First-principles data

crystal; space group; method; result
C14H8N6O2; P21/c; r2SCAN+rVV10 shifted to the HSE06 gap; "refractive index for 589 nm light polarised at an angle of 17° to the a-axis 2.04; RI at 589 nm (along b) 2.20; refractive index (589 nm, 27° from c) 2.23"
trigonal Li2PoBr6; P-31m; r2SCAN shifted to the HSE06 gap + spin-orbit coupling; "refractive index perpendicular to the c axis at 589 nm 2.82; refractive index along the c axis at 589 nm 2.70"